Simulation summary

Formula, Method, Remark, Electronic dielectric constant, Static dielectric constant
amorphous As22Ge21Se51S6, r2SCAN+rVV10, a learned potential made the glass, 7.62, 11.7
non-crystalline BSiGeOx (B:Si:Ge = 44:39:17), r2SCAN+rVV10, a learned potential made the glass; the cells have voids, 2.16, 3.69
"non-crystalline Si-Ba-La-O-N (cation ratio Si:Ba:La = 61:26:13, N/(N+O) = 0.13)", r2SCAN+rVV10, a learned potential made the glass, 2.99, 11.2
non-crystalline zirconium tellurium oxide (Zr0.5Te0.5O2), r2SCAN+rVV10, a learned potential made the glass, 4.40, 20.2
non-crystalline Sn-Ga-In-O (cation ratio Sn:Ga:In = 56:23:21), r2SCAN+rVV10, a learned potential made the glass, 4.11, 13.8
amorphous Si78B22 oxynitride with 21% N, r2SCAN+rVV10, a learned potential made the glass; the cells have voids, 2.47, 4.49
amorphous B60H40 at 1.435 g/cm³, r2SCAN+rVV10, a learned potential made the glass, 5.07, 6.04
non-crystalline AlPbSiOx (Al:Pb:Si = 65:25:10), r2SCAN+rVV10, a learned potential made the glass, 3.26, 11.5
"non-crystalline Ge–Sb–Se (25 at.% Ge, 35 at.% Sb and 40 at.% Se)", r2SCAN+rVV10, a learned potential made the glass, 15.5, 27.4
"non-crystalline Zr-La-O-N (cation ratio Zr:La = 92:8, N/(N+O) = 0.12)", r2SCAN+rVV10, a learned potential made the glass, 5.19, 25.9
non-crystalline ZrHfNbSrOx (Zr:Hf:Nb:Sr = 36:26:23:15), r2SCAN+rVV10, a learned potential made the glass, 4.34, 19.4
non-crystalline NbTiOx (Nb:Ti = 61:39), r2SCAN+rVV10, a learned potential made the glass, 5.02, 26.7